Calculated properties

compound & space group & functional & d for like polarisations at 1550 nm in the best direction [pm/V] & powder's d at 1550 nm [pm/V] & phase-matched d²/n³ at 1550 nm [pm²/V²] & largest phase-matched effective d at 1550 nm [pm/V] \\
\hline
barium dititanate & C2 & at 1550 nm, r2SCAN carried to HSE06's gap by Miller's rule & 6.84 & 3.87 & 0.18 & 1.29 \\